Calculated properties

Compound, Symmetry, System, Theory, Energy of substitution [eV]
Zr₅Si₃, "Fmmm, #69", "hafnium atom occupying a zirconium lattice site (14-fold site), sublattice concentration 1/20", r²SCAN+SOC, 0.15